crystal, symmetry, functional, remark, result
Ti3V2S2Se8, "P3m1, No. 156", DFT-r2SCAN, -, net moment 0.14 μB/atom
MoAs, "I41md, No. 109", DFT-PBE, -, density of states within about 0.2 eV of the Fermi level 0.702 states/eV per atom; mean Fermi velocity 3.413 10⁵ m/s
NbMoO5, "Amm2, No. 38", DFT-PBE, -, lattice constant a 3.822 Å; lattice constant b 3.844 Å; lattice constant c 13.11 Å; density 4.636 g/cm³; mean distance to the nearest neighbour 1.905 Å; shortest distance from O to its first shell of neighbours 1.817 Å
LaAg2Al3, "P6/mmm, No. 191", MACE-MPA-0 (machine-learned potential), without LO-TO splitting, top optical phonon 320 cm-1